Formula & Space group & Case & Method & Result \\
\hline
NiSi & - & (001) film, about 8 Å thick, with Pd for the outermost Ni & PBEsol & mean distance to the nearest neighbour 2.280 Å; height between the outermost atoms 7.298 Å; distance from a replaced site to the nearest atom of the rest of the film 2.404 Å \\
BaCu$_2$As$_2$ & I4/mmm & (101) surface, 7.9 Å thick layer & PBEsol & mean distance to the nearest neighbour 2.543 Å; distance between the film's outermost nuclei 6.664 Å; shortest distance between two atoms 2.322 Å \\
PtTe & R$\bar{3}$m & (11$\bar{2}$0) surface, 7.9 Å thick layer & PBE & mean distance to the nearest neighbour 2.606 Å; distance between the film's outermost nuclei 6.253 Å; shortest distance between two atoms 2.593 Å \\
FeIrAl$_2$ & Fm$\bar{3}$m & (110) surface, 6.2 Å thick layer & PBEsol & mean distance to the nearest neighbour 2.513 Å; distance between the film's outermost nuclei 4.365 Å; shortest distance between two atoms 2.476 Å \\
Fe3CoPtNi & P3m1 & (11-20) surface, 6.0 Å film & LDA & mean distance to the nearest neighbour 2.352 Å; distance between the film's outermost nuclei 4.021 Å; shortest distance between two atoms 2.278 Å \\
TaAs & - & (100)-oriented slab, thickness ≈ 9 Å, P substituted for the outermost As & PBE & mean distance to the nearest neighbour 2.524 Å; height between the outermost atoms 6.888 Å; distance from a replaced site to the nearest atom of the rest of the film 2.439 Å \\
In$_2$NP & R3m & (11$\bar{2}$0) surface, 3.8 Å thick layer & PBEsol & mean distance to the nearest neighbour 2.174 Å; distance between the film's outermost nuclei 2.908 Å; shortest distance between two atoms 2.065 Å \\
KBiS2 & R-3m & (11-20) surface, 12.3 Å film & r2SCAN & mean distance to the nearest neighbour 2.742 Å; distance between the film's outermost nuclei 11.08 Å; shortest distance between two atoms 2.562 Å \\
Sc$_2$InN$_3$ & P$\bar{3}$m1 & (10$\bar{1}$0) surface, 8.5 Å thick layer & PBE & mean distance to the nearest neighbour 2.095 Å; distance between the film's outermost nuclei 7.306 Å; shortest distance between two atoms 2.000 Å \\
face-centered cubic Co & - & (110) surface, 6.2 Å thick layer & PBE & mean distance to the nearest neighbour 2.384 Å; distance between the film's outermost nuclei 4.735 Å; shortest distance between two atoms 2.368 Å \\
YScInN$_3$ & I4mm & (110) surface, 9.4 Å thick layer & r2SCAN & mean distance to the nearest neighbour 2.255 Å; distance between the film's outermost nuclei 7.221 Å; shortest distance between two atoms 2.164 Å \\
In$_3$NPSb & P3m1 & (11$\bar{2}$0) surface, 6.1 Å thick layer & PBEsol & mean distance to the nearest neighbour 2.382 Å; distance between the film's outermost nuclei 5.229 Å; shortest distance between two atoms 2.085 Å \\
CoTe$_2$ & Pnnm & (010) surface, 9.3 Å thick layer & PBEsol & mean distance to the nearest neighbour 2.471 Å; distance between the film's outermost nuclei 8.074 Å; shortest distance between two atoms 2.410 Å \\
YIn$_2$Cu$_3$O$_6$ & C2/m & (010) surface, 15.2 Å thick layer & PBEsol & mean distance to the nearest neighbour 1.902 Å; distance between the film's outermost nuclei 13.53 Å; shortest distance between two atoms 1.799 Å \\
AlSb & F-43m & (110) surface, 4.4 Å film & PBEsol & mean distance to the nearest neighbour 2.621 Å; distance between the film's outermost nuclei 2.750 Å; shortest distance between two atoms 2.621 Å \\
SrGa$_2$Al$_2$ & Imm2 & (010) surface, 8.9 Å thick layer & PBEsol & mean distance to the nearest neighbour 2.750 Å; distance between the film's outermost nuclei 6.880 Å; shortest distance between two atoms 2.557 Å \\
MoSi2C3 & Imm2 & (010) surface, 9.6 Å film & PBEsol & mean distance to the nearest neighbour 1.845 Å; distance between the film's outermost nuclei 8.106 Å; shortest distance between two atoms 1.772 Å \\
WSBr & F$\bar{4}$3m & (001) surface, 15.1 Å thick layer & PBE & mean distance to the nearest neighbour 2.492 Å; distance between the film's outermost nuclei 12.90 Å; shortest distance between two atoms 2.331 Å \\
VNbO$_4$ & I$\bar{4}$m2 & (100) surface, 3.9 Å thick layer & PBEsol & mean distance to the nearest neighbour 1.862 Å; distance between the film's outermost nuclei 2.491 Å; shortest distance between two atoms 1.802 Å \\
W & Im-3m & (110) surface, 6.8 Å film & PBE & mean distance to the nearest neighbour 2.697 Å; distance between the film's outermost nuclei 4.356 Å; shortest distance between two atoms 2.697 Å \\
galena (PbS) & Fm-3m & (001) surface, 18.1 Å film & PBE & mean distance to the nearest neighbour 2.788 Å; distance between the film's outermost nuclei 14.96 Å; shortest distance between two atoms 2.760 Å \\
beta-tin-type InSb & I-4m2 & (100) surface, 17.9 Å film & PBE & mean distance to the nearest neighbour 3.035 Å; distance between the film's outermost nuclei 15.22 Å; shortest distance between two atoms 3.016 Å \\
YCu2Er & Fm-3m & (110) surface, 4.8 Å film & PBEsol & mean distance to the nearest neighbour 2.725 Å; distance between the film's outermost nuclei 3.007 Å; shortest distance between two atoms 2.711 Å \\
GaAl$_3$N$_4$ & P3m1 & (11$\bar{2}$0) surface, 6.3 Å thick layer & PBEsol & mean distance to the nearest neighbour 1.833 Å; distance between the film's outermost nuclei 4.833 Å; shortest distance between two atoms 1.786 Å \\